First-principles data

Crystal; Symmetry; System; Theory; Intragrain lattice thermal conductivity along a for a grain size of 100 nm [W/m·K]; Single-grain lattice thermal conductivity κl (b axis, 100 nm grain) [W/m·K]; κL ∥ c (within one 100 nm grain) [W/m·K]
Bi₂LuO₄I; P4/mmm; at 300 K; r2SCAN; 5.1; 5.1; 0.78